Calculated properties

Within PBE, the (0001) face of D019 NbCo3 (film 8.3 angstroms in thickness) is found to have a mean nearest-neighbour (NN) spacing of 2.483 Å, a slab thickness between the outermost nuclei of 6.133 Å and a shortest interatomic distance of 2.452 Å. Within r2SCAN, a C-on-N substitution (site 3 of 4) in ordered Sc0.25In0.75N in Pm, no. 6 (C doping level: 6.25%) is found to have a total magnetic moment per cell of 1 Bohr magnetons and a largest local magnetic moment (spin contribution) of 0.272 Bohr magnetons. Within PBE, the (100) face of VWSi4 in C2/m, no. 12 (film 11.8 angstroms in thickness) is found to have an average DOS within approximately ±0.2 eV of the Fermi level of 0.643 states/eV per atom. Within LDA, GeSb2Se4 in R3m is found to have a G_VRH of 31.95 GPa, a VRH-averaged elastic modulus E of 78.70 GPa, an elastic stiffness constant C11 of 105.3 GPa, an elastic stiffness constant C12 of 28.84 GPa, an elastic stiffness constant C13 of 30.98 GPa and an elastic stiffness constant C33 of 61.25 GPa. Within HSE06@PBE, beta-magnesium chloride is found to have a calculated max. energy gap near EF of 6.916 eV and a calculated electronic gap between occupied and empty levels of 6.916 eV. When MgCl2 (R-3m) is measured, the band gap is 9.2 eV. Within PBEsol, a neutral Mo vacancy in Hf2NbMoN4 in P-6m2, no. 187 (32 atoms per supercell) is found to have an avg. 1NN radial relaxation around the defect (+ outward, − inward) of 0.072 Å and a largest displacement magnitude among host-lattice atoms of 0.086 Å. Hg2Ga2Se3Te in P3m1 was studied in PBE+D3(BJ), where its unit cell dimension a equals 3.749 Å and its unit-cell edge length c equals 17.02 Å. Within PET-MAD-S 1.6+D3(BJ) (machine-learned potential), a neutral Se-on-S antisite defect in Sb2SSeI2 in P21/m, no. 11 (vs. pure elements, 24 atoms/cell) is found to have a defect formation enthalpy ΔHf of 0.19 eV.